Calculated properties

compound, space group, case, functional, average volume per atom [Å³/atom]
MgZnHfSnO₆, "R3, rhombohedral", under uniaxial strain of +1.2% in the [0001] direction, PET-MAD-S 1.6 (machine-learned potential), 11.4
Mg3ZnS4, Pm-3m, -, SevenNet-l3i5 (machine-learned potential), 17.7
Cd₃ZnS₃Se, "R3m, rhombohedral", -, r2SCAN meta-GGA, 24.7
ordered LiCl₀.₈Br₀.₂, "R3̄m, rhombohedral", -, PET-OMat-S (machine-learned potential), 17.8